First-principles data

Calculations on PdPtNi2Ge2Si2 [Pm] with WC (remark: doubtful: it includes the strain energy of another functional's geometry) yield an energy of mixing from PdNiGeSi and PtNiGeSi in the Pmn21 structure of -0.408 meV/atom.